Q: What does r²SCAN give for ScRu2In (space group P4/mmm)?
A: The 5p-projected electron count per In site in the occupied bands is 2.2 and the centroid of the occupied In 5p PDOS (E_F = 0) is -2.92 eV.

Q: What does r²SCAN give for hexagonal CuTi₄C₃ (space group P6₃/mmc, hexagonal)?
A: The 3d-projected electron count per Ti site in the occupied bands is 2.8, the centroid of the occupied Ti 3d PDOS (E_F = 0) is -2.80 eV, the 3d-projected electron count per Cu site in the occupied bands is 9.7, the centroid of the occupied Cu 3d PDOS (E_F = 0) is -3.17 eV, the 2p-projected electron count per C site in the occupied bands is 3.4 and the centroid of the occupied C 2p PDOS (E_F = 0) is -3.31 eV.

Q: What does r2SCAN+rVV10 give for monoclinic LaLiCsCl₅ (space group C2/c, monoclinic)?
A: The 5p-projected electron count per Cs site in the occupied bands is 6.0, the DOS-weighted average of E − E_VBM over occupied Cs 5p states is -5.46 eV, the 5d-projected electron count per La site in the occupied bands is 1.5, the 4f-projected electron count per La site in the occupied bands is 0.2, the DOS-weighted average of E − E_VBM over occupied La 4f states is -0.62 eV and the 3p-projected electron count per Cl site in the occupied bands is 5.6.

Q: What does r²SCAN give for tetragonal InCuRh₂B (space group P4/mmm, tetragonal)?
A: The 5p-projected electron count per In site in the occupied bands is 2.0, the centroid of the occupied In 5p PDOS (E_F = 0) is -3.80 eV, the 2p-projected electron count per B site in the occupied bands is 2.5 and the centroid of the occupied B 2p PDOS (E_F = 0) is -4.96 eV.